AgAlTe2 in I-42d, B substituting for Al, 1 in 8 / r2SCAN / a-axis lattice constant 6.338 Å / lattice constant c 11.90 Å / average nearest-neighbor distance at the 4-coordinate dopant site 2.324 Å / volume change per atom -2.774 %
InGaO3 II, Hg_In defect, 1 out of 8 / LDA (remark: doubtful: it includes the strain energy of another functional's geometry) / substitutional energy 4.71 eV
InSe in P-1 / rev-vdW-DF2 / volume 26.7 Å3/atom
LuFe4Ge2(100) in P4_2/mnm, 10.5 Å thick film / CHGNet 0.3.0 (machine-learned potential) / surface energy 1.12 J/m²